First-principles data

formula	case	theory	remark	result
(0001) face of beta-Si3N4 bearing 6.0 NH2 and 6.0 NH species per square nanometre	C atom (in a molecule with no bond to the surface; bonded to N and 3 C; one of 2 alike) of intact adsorbed SiH2(NHtBu)2, coverage 0.67 per nm²	r2SCAN ΔSCF on r2SCAN+rVV10 geometries	not checked against measurements	core-level C 1s binding-energy shift (relative to C bonded to N and 3 C in gaseous SiH2(NHtBu)2) -1.08 eV; initial-state part of the C 1s shift (relative to C bonded to N and 3 C in gaseous SiH2(NHtBu)2) -0.33 eV; final-state (screening) part of the C 1s shift (relative to C bonded to N and 3 C in gaseous SiH2(NHtBu)2) -0.75 eV
α-cristobalite SiO2(101) with 4.9 single silanols per nm²	C atom (bonded to 2 H, O and C; one of 4 alike) of intact adsorbed Ti(OEt)4, coverage 0.61 per nm²	r2SCAN ΔSCF on r2SCAN+rVV10 geometries	not checked against measurements	core-level C 1s binding-energy shift (relative to C bonded to 2 H, O and C in gaseous Ti(OEt)4) -0.38 eV; initial-state part of the C 1s shift (relative to C bonded to 2 H, O and C in gaseous Ti(OEt)4) 0.35 eV
amorphous HfO2 surface at a coverage of 6.7 OH per nm²	C atom (in C6H19AlN3; bonded to 3 H and N; one of 6 alike) of reacted Al(NMe2)3 (turned into C6H19AlN3 (with H from the slab, on Hf and O)), coverage 0.84 per nm²	PBEsol ΔSCF on r2SCAN+rVV10 geometries	not checked against measurements; one small patch, and a learned potential made the glass; other products may be lower	C 1s XPS chemical shift from C bound to 3 H and one N in gas-phase Al[N(CH3)2]3 -0.22 eV